DFT results

Calculations on a neutral As vacancy (next to 4 B) in Ga$_{2}$AlB$_{2}$As$_{5}$ (space group R3m) (30-atom cell) with r²SCAN+D3(BJ) (remark: doubtful: the moment doesn't fit the electron count, so bands are partly filled on this k-mesh) yield a cell spin magnetic moment of 1.75 μB and a maximum site-projected spin moment of 0.297 μB.

Calculations on substitutional Bi on the Te site (site 6 of 8) in ordered Cd$_{0.375}$Hg$_{0.625}$Te (space group Cm) (1 in 16) with GGA-PBEsol (remark: doubtful) yield a cell spin magnetic moment of 0.115 μB and a maximum site-projected spin moment of 0.020 μB.